Calculated properties

Crystal  Method  Rb-projected ⟨ω_ph⟩ [cm^-1]  Pd-projected ⟨ω_ph⟩ [cm^-1]  F-projected ⟨ω_ph⟩ [cm^-1]
cubic perovskite RbPdF3  r²SCAN  77  178  233